Calculated properties

Q: What does optB88-vdW//rev-vdW-DF2 give for the H-transfer step from adsorbed CH3CNH to the Rh(111) surface, CH3CNH* → CH2CNH* + H* (remark: not checked against measurements)?
A: The ΔE_rxn (species adsorbed separately) is 0.22 eV.

Task: estimate the rev-vdW-DF2 result for Cl on Se's site in free-standing monolayer 2H-MoSe2 (remark: a lower bound, as the guest's own compounds aren't counted; not checked against measurements).
Answer: neutral defect formation energy (Mo-rich, Cl from Cl2 gas) -0.17 eV and neutral defect formation energy (Se-rich, Cl from Cl2 gas) 0.76 eV

Q: What does transition-state theory on HSE06-D3(BJ)//r2SCAN+rVV10 give for the reaction O-H* + Sn(NMe2)4 → O-Sn(NMe2)3* + HNMe2 (first ligand exchange) on hydroxylated wurtzite ZnO(0001), OH_br density = 5.6 nm⁻² (br = bridging) (cell cross-section 1.08 nm² parallel to the surface) (remark: r2SCAN+rVV10 missed its lab check on barriers; the polar slab has an unscreened field; the products lie above the transition state)?
A: The log10 of the rate coefficient in s⁻¹ for crossing the barrier out of the adsorbed state at 100 °C is 10.8, the log10 of the rate coefficient in s⁻¹ for crossing the barrier out of the adsorbed state at 200 °C is 11.3, the log10 of the rate coefficient in s⁻¹ for crossing the barrier out of the adsorbed state at 300 °C is 11.6 and the log10 of the rate coefficient in s⁻¹ for crossing the barrier out of the adsorbed state at 400 °C is 11.8.

Q: What does HSE06+D3(BJ)//r2SCAN+rVV10 give for a single Ni adatom on monolayer MoS2 under 1.5% of biaxial tension (remark: the same calculation in r2SCAN+rVV10 missed its lab check on metal adatoms; D3's coefficients switch near this geometry)?
A: The Ead, free-atom reference (negative for exothermic adsorption) is -2.478 eV.

Task: estimate the ωB97X-D3(BJ) result for gaseous RuO2Br⁻ (singlet, anion of: bromodioxoruthenium).
Answer: q_Hirshfeld(Ru) 0.32 e, net charge on each O atom from Hirshfeld population analysis -0.45 e and q_Hirshfeld(Br) -0.43 e

Task: estimate the r²SCAN result for F segregated at the Σ5 (210)[001] symmetric tilt grain boundary in fcc Ir (solute on the roomiest Ir site, 0.83 nm² of boundary per solute atom) (remark: this method missed its lab check).
Answer: segregation energy ΔE_seg from a bulk Ir substitutional site (negative if bound) -1.07 eV

Q: What does harmonic transition-state theory on optB88-vdW//rev-vdW-DF2 give for the reaction Ru(tmm)(CO)3* + O* → Ru(tmm)(CO)2* + CO2* on Ru(10-11) (tmm: trimethylenemethane) (remark: the same calculation in rev-vdW-DF2 missed its lab check on barriers; only an estimate, as no saddle converged)?
A: The log10 of the forward reaction rate per site in s⁻¹ at unit coverages and 200 °C is -5.9, the log10 of the forward reaction rate per site in s⁻¹ at unit coverages and 300 °C is -2.5, the log10 of the forward reaction rate per site in s⁻¹ at unit coverages and 400 °C is -0.1 and the log10 of the reverse rate coefficient in s⁻¹ per surface site at 300 °C, for unit coverages of the reacting species is 0.9.

Task: estimate the r²SCAN result for an O atom (bonded to 2 In, 1 Ga and 1 Zn; 3.83 Å from the defect) at interstitial H (charge -1; as a hydroxyl; nearest metals Zn at 2.5 Å, Zn at 2.6 Å, Ga at 2.7 Å, Zn at 2.8 Å and Ga at 3.2 Å) in amorphous InGaZnO4 quenched at 3 K/ps (remark: not checked against measurements; a learned potential made the glass; metals trap two of the electrons, and in HSE06 such forms are almost never as stable as charge +1; includes a lasting rearrangement of the glass; without the cell's charged background, about 0.2 eV higher per unit of positive charge; with the core hole its sign may differ).
Answer: O 1s binding energy shift in the initial-state approximation, relative to the O mean in the pristine film -0.18 eV and initial-state contribution to the O 1s binding energy shift, referenced to the same atom with no defect present -0.15 eV

Task: estimate the ωB97M-V/SMD//B3LYP-D4 result for the third transition state in the aqueous cleavage of the Si-C bond of SiF3-CH2SiH3 (a cluster model of SiC or SiCO) by HF2⁻ (3 further explicit waters, etchant at 1 mol/L, associative path; at this point: Si-C breaks and 3 H transfers).
Answer: Si-C Wiberg bond order (bond to the leaving group) 0.36, IAO atomic charge at the Si centre 1.99 e and IAO charge on the leaving C -1.14 e

Task: estimate the r2SCAN + harmonic transition-state theory result for missing O atom near the interface of amorphous Al2O3 with amorphous InGaZnO4 (0.4 Å into the amorphous Al2O3 from interface 2, total charge +2, reaction: H in the O vacancy + H on a nearby anion → the vacancy + H2) (remark: one path at one site in one model; only H's modes are counted, with one too many at the saddle; no tunnelling; not checked against measurements).
Answer: ratio of forward rate constants for H and D, kf(H)/kf(D), at 125 °C 2.2 and ratio of forward rate constants for H and D, kf(H)/kf(D), at 400 °C 1.5

Q: What does RPBE//rev-vdW-DF2 give for splitting of chemisorbed CH3CH into adsorbed CH2CH and a hydrogen adatom on Si-terminated WSi2(112) with the tetragonal structure (remark: the surface itself rearranges)?
A: The activation energy from the adsorbed reactant is 1.19 eV.

Q: What does r2SCAN ΔSCF on r2SCAN+rVV10 geometries give for a Ta atom (in C8H24N4Ta; bonded to 4 N, and to 2 O of the surface) of reacted Ta(NMe2)5 (split into C8H24N4Ta (on Mo and O) and C2H6N (on Mo)) on Mo(110)-(2×1) with 0.5 ML of O in threefold hollow sites (at a coverage of 0.89/nm²) (remark: not checked against measurements; other products may be lower; less sure for a transition metal in a compound)?
A: The core-level Ta 4f7/2 binding-energy shift (relative to Ta bonded to 5 N in gaseous Ta(NMe2)5, after adding the adsorbate-free surface's work function) is 0.97 eV, the initial-state part of the Ta 4f7/2 shift (relative to Ta bonded to 5 N in gaseous Ta(NMe2)5, after adding the adsorbate-free surface's work function) is 3.01 eV and the final-state (screening) part of the Ta 4f7/2 shift (relative to Ta bonded to 5 N in gaseous Ta(NMe2)5, after adding the adsorbate-free surface's work function) is -2.04 eV.

Q: What does LAK give for trigonal In3Pd2 in P-3m1 (remark: not checked against measurements)?
A: The AFS (sum of spin-up and spin-down) is 20.4 Å⁻², the mean Fermi velocity vF is 10.5 ×10⁵ m/s and the density of states at the Fermi level is 0.256 states/(eV atom).

Task: estimate the HSE06 (partly with r2SCAN force constants) + T-matrix and Boltzmann transport result for Fe_Hf in monoclinic hafnium dioxide in P21/c (charge state -1, 5 unpaired electrons, free-carrier scattering neglected, directionally averaged) (remark: the same calculation in r2SCAN missed its lab check on dopants that give free carriers; the defect's scattering is probably a little low; leaves out scattering by the defect's spin or reorientation; the host's anharmonic force constants fit less well than usual).
Answer: defect density threshold for 10% suppression of κph at T = 300 K 7.7e+19 cm⁻³

Q: What does scalar-relativistic CCSD(T) give for an isolated pair of neutral Sr and Pb atoms (lowest electronic state found, classical scattering by the repulsive part of the potential, by centre-of-mass energy) (remark: not checked against measurements)?
A: The transport cross section at 100 eV is 5.83 Å², the transport cross section at 300 eV is 3.63 Å², the transport cross section at 1000 eV is 2.05 Å² and the transport cross section at 3000 eV is 1.12 Å².

Q: What does HSE06-D3(BJ)//r2SCAN+rVV10 give for the reaction Ru(EtCp)2 → C14H17Ru* + H* (by C-H scission, and then H2O leaves to the gas; Ru(EtCp)2 = bis(ethylcyclopentadienyl)ruthenium) at a full inhibitor layer of (dimethylamino)trimethylsilane (bound by SiMe3(NMe2) + H* → SiC3H9* + C2H7N; 2.8 per nm²) on Cu2O(100) with bridging OH at an areal density of 5.6/nm², standing in for copper's native oxide (cell footprint 1.43 nm²) (remark: not checked against measurements; a surface atom is drawn up, over an unknown barrier)?
A: The reaction energy to the adsorbed products, relative to the separated reactants is 1.77 eV and the overall reaction energy, separated reactants to separated products is 3.18 eV.

Task: estimate the RPBE result for an undercoordinated Si atom with three Si neighbours near the interface of a HfO2/SiO2 stack on Si(001) (0.6 Å into the Si from interface 4, the lower (001) face of Si against SiO2, total charge 0, reaction: Si• + NH3 → Si-NH2 + H) (remark: one path at one site in one model; the released atom ends up bonded, not free; the bonds that change differ from those named; the products have a lower arrangement; not checked against measurements).
Answer: FS energy referenced to the separated reactants, neutral dangling bond and gas-phase NH3 1.67 eV

Task: estimate the r²SCAN result for Re on Si's site in alpha-quartz SiO2 in P3221 (net spin 2 μB at charge +1 and 1 μB at charge 0) (remark: such values missed their lab check).
Answer: PL FWHM (0 K, electron capture, initial charge +1) 0.59 eV and spectral width of the emission at T = 0 K (h⁺ capture, initial q = 0) 0.58 eV

Task: estimate the r2SCAN+rVV10 result for the reaction SiH2CH3* → SiH* + CH4(g) (elimination from an adsorbed fragment; the group's CH3 leaves with one of its own H atoms) at two bonded surface atoms (Ge-SiH2CH3 and Ge-H) on otherwise H-passivated Si(110) surface (cell cross-section 1.25 nm² parallel to the surface) (remark: not checked against measurements).
Answer: E_rxn to fully separated products 1.89 eV, ΔEr to the adsorbed product state, prior to desorption 1.75 eV and product desorption energy 0.15 eV

Q: What does r2SCAN+rVV10 + SOC give for a single Os atom adsorbed on a suspended 2H-MoTe2 monolayer (remark: the same atoms are lower as another defect; such values missed their lab check)?
A: The (0/+1) defect level above the top of the valence band is -0.11 eV, the (0/+1) defect level below the bottom of the conduction band is 1.15 eV, the vacuum-referenced (+1/0) charge transition level is -5.06 eV, the (−1/0) defect level above the top of the valence band is 0.96 eV, the (−1/0) defect level below the bottom of the conduction band is 0.08 eV and the vacuum-referenced (0/-1) charge transition level is -3.99 eV.

Task: estimate the optB88-vdW//rev-vdW-DF2 result for the reaction AlH2(acac)* → AlH(acac)* + H* on Al/Ir-terminated IrAl(110) (acac: acetylacetonate) (remark: the same calculation in rev-vdW-DF2 missed its lab check).
Answer: energy of the activated complex relative to the reactant in the gas phase -3.35 eV

Q: What does RPBE on r2SCAN+rVV10 geometries give for one Bi atom on free-standing monolayer 1H-MoS2 with a vacancy of one Mo and all its six S neighbours (remark: the same calculation in r2SCAN+rVV10 missed its lab check; the empty opening is metastable)?
A: The depth of the deepest binding site below the free-atom energy (positive if bound) is 5.61 eV and the most favorable site energy, adatom on the perfect sheet as reference is -5.66 eV.

Task: estimate the r²SCAN result for InGaZnO4 (R3m) with Si on 11.1% of the Ga sites (1.4×10²¹ cm⁻³) (crystal with Ga and Zn in separate layers, periodic array of neutral dopants, at the undoped r2SCAN lattice, no spin-orbit coupling) (remark: not checked against measurements).
Answer: Fermi energy above the conduction band edge for jellium doping of the pure host to the same electron density 1.344 eV

Q: What does RPBE//r2SCAN+rVV10 give for the reaction PH3(g) → PH2* + H* (dissociative adsorption) at the two atoms of one dimer (bare Si and bare Si) on Br-terminated Si(001)-(2×1) except at the reaction site (cell cross-section 2.36 nm² parallel to the surface) (remark: r2SCAN+rVV10 missed its lab check on barriers)?
A: The activation energy from the adsorbed state is 0.63 eV, the apparent activation energy (TS relative to the separated reactants) is -0.11 eV and the activation energy of the reverse reaction is 1.58 eV.

Task: estimate the r²SCAN result for a Zn atom (bonded to 4 O; 3.84 Å from the defect) at an O vacancy (charge +2; the missing O was bonded to 1 Ga and 2 Zn; nearest metals Zn at 2.0 Å, Ga at 2.0 Å, Zn at 2.5 Å, Zn at 3.2 Å and Ga at 3.2 Å) in Ga-Zn-O in the amorphous phase (Ga:Zn at. ratio 1:5) (remark: not checked against measurements; a learned potential made the glass; without the cell's charged background, about 0.2 eV higher per unit of positive charge; with the core hole its sign may differ).
Answer: Zn 1s binding energy shift in the initial-state approximation, relative to the Zn mean in the pristine film -0.74 eV and initial-state contribution to the Zn 1s binding energy shift, referenced to the same atom with no defect present -0.03 eV

Task: estimate the PW6B95-D3(BJ)//ωB97X-D3(BJ) result for the gas-phase conversion of WF6 to W(SiHCl2)F5 via silylation by SiH2Cl2 with release of HF (remark: not checked against measurements).
Answer: singlet TS enthalpy relative to isolated reactants (T = 298 K) 202.6 kJ mol⁻¹

Task: estimate the ωB97M-V//r2SCAN+rVV10 result for the etch step HF(g) → F (on 1 Ti) + H (on 1 O) (HF splitting its H-F bond, starting over Ti and O) on hydroxylated anatase TiO2(001) bearing 4.7 terminal OH groups per nm² (simulation cell with a 1.28 nm² cross-section parallel to the surface) (remark: not checked against measurements).
Answer: activation energy from the adsorbed state 0.23 eV, energy of the transition state relative to the isolated reactants -0.10 eV and activation energy of the reverse reaction 0.48 eV

Q: What does PBE0-D3(BJ)/SMD//B3LYP-D4 give for the aqueous cleavage of the Ga-As bond of Ga(OH)2(H2O)-AsH2 (a cluster model of GaAs) by water (6 further explicit waters, in pure water, hydrolysis) (remark: this method missed its lab check; in ωB97M-V/SMD it lies below a neighboring minimum, so is no barrier from that side; includes the metal's uptake of water; the metal may hold too few waters)?
A: The ΔG_TS2 relative to the free reactants (Ga-As breaking, T = 25 °C) is 7.0 kJ mol⁻¹.

Q: What does transition-state theory on optB88-vdW//r2SCAN+rVV10 give for the reaction Hf(OiPr)4 → Hf(OiPr)3* + OiPr* (Hf(OiPr)4 = tetraisopropoxohafnium) at a full inhibitor layer of (dimethylamino)trimethylsilane (bound by SiMe3(NMe2) → SiC5H14N* + ½ H2; 2.0 per nm²) on bare W(110) surface (1.48 nm² surface unit cell, gas-phase pressure of 10 Pa) (remark: not checked against measurements; the inhibitors move aside, over an unknown barrier; with estimated vibrations)?
A: The base-10 logarithm of the unimolecular rate constant from the adsorbed state in s⁻¹ at 250 °C is -17.9.

Task: estimate the scalar-relativistic r2SCAN result for a single gas-phase pair of neutral S and Rb atoms (energy: CM frame, scattering: classical, potential: repulsive part, state: lowest found) (remark: not checked against measurements).
Answer: transport cross section at 100 eV 4.06 Å², transport cross section at 300 eV 2.38 Å², transport cross section at 1000 eV 1.13 Å² and transport cross section at 3000 eV 0.533 Å²

Task: estimate the ωB97M-V//ωB97X-D3(BJ) result for the gas-phase dissociative electron attachment e⁻ + RuCp(CO)2 → Ru(CO)2⁻ + Cp (remark: not checked against measurements).
Answer: Eth (thermochemical, 0 K) 2.98 eV

Q: What does vdW-DF2 give for ZrCl4 on O-terminated TiN(111), with a full O layer occupying the next N layer's sites (non-dissociative adsorption, θ = 1.08 nm⁻²) (remark: not checked against measurements; an idealized termination; at best metastable, as a reacted form is lower in r2SCAN+rVV10)?
A: The adsorption energy, negative when adsorption is favourable is -0.45 eV.